According to DFT (PBEsol), monoclinic SrScTe₃ (No. 12) has an elastic Debye temperature θD of 165.6 K. At the r2SCAN+rVV10 level, cubic W₆RuCo (No. 200) shows an E_f of 0.18 eV/atom. At the rVV10 level, trigonal InSiTe₃ (No. 162) ((0001) in-plane biaxial strain of +2.4%) (remark: without LO-TO splitting) shows a highest phonon wavenumber at q = 0 (without LO–TO splitting) of 454 cm-1. At the DFT (r2SCAN) level, tetragonal KCd₂GaSe₄ (No. 82) (remark: doubtful) shows a harmonic average of the effective mass of holes over crystal directions of 2.917 mₑ. At the DFT (PBEsol) level, tetragonal HfNi₆Sb (No. 123) shows a DOS near EF (about ±0.2 eV) of 0.478 states/eV per atom, a G_Hill of 90.27 GPa, a modulus of elasticity (Hill average) of 235.0 GPa, an elastic modulus C11 of 294.6 GPa, an elastic modulus C12 of 146.6 GPa and an elastic modulus C13 of 153.3 GPa. At the HSE03 level, VAu4 (I4/mmm) (+1.5% biaxial strain in the (001) plane) shows a calculated band gap Eg of 0.00 eV. At the mTASK level, hexagonal Ag₂CoSn (No. 194) shows a calculated band gap Eg of 0.00 eV. According to HISS, NbVF6 (I4/mmm) (remark: doubtful) has a calculated band gap Eg of 3.37 eV. At the r2SCAN+SOC level, hexagonal Ti₃N (No. 182) (remark: doubtful: the average over energy may be far from the value at the Fermi level itself, and can even change the other way) shows a DOS near EF (about ±0.2 eV) of 0.473 states/eV per atom. According to DFT (LDA), Mg2SnSiN4 (I-4) has a harmonic average of the effective mass of holes over crystal directions of 1.059 mₑ. According to DFT (r2SCAN), tetragonal RbNa₂BN₂ (No. 139) has an electron effective mass of 0.40 mₑ. According to hybrid DFT (HSE06), tetragonal AgGa₄AlSe₈ (No. 111) has a calculated band gap Eg of 1.47 eV.